Computed values

compound  symmetry  system  functional  summed spin population Σρ(Hf) [electrons]  summed spin population Σρ(O) [electrons]  summed spin population Σρ(Ru) [electrons]
monoclinic HfO2  P21/c  interstitial Ru, charge +3, spin 1/2, about Ci symmetry  DD-PBE0 on HSE06 geometries  0.00  0.21  0.79